DFT results

With DFT (r2SCAN), we obtain for Sr2OTe (P4/nmm) a bulk modulus of 47 GPa.